{"formula": "gas-phase reaction Ni(CO)3(py) → Ni(CO)3 + pyridine", "case": "py: pyridine", "xc": "PBE0-D3(BJ)", "R(Ni-N_LG) in the reactant, LG = leaving group [Å]": 2.058, "summed Wiberg-Mayer bond order to the departing ligand": 0.18, "relaxed force constant of the dissociating bond [N/m]": 95, "Q_Bader(L), L = leaving ligand, reactant geometry [e]": 0.09, "ΔE_elec for dissociation into unrelaxed fragments [kJ mol⁻¹]": 107}